First-principles data

At the LDA level, CdSnSb2 (I-42d) (+2.4% biaxial strain in the (100) plane) shows a cell volume per atom of 33.8 Å³ per atom.

According to PET-MAD-S 1.6 (machine-learned potential), W5Nb2 (#166) ((0001) biaxial strain, ε = +1%) has a cell volume per atom of 16.7 Å³ per atom.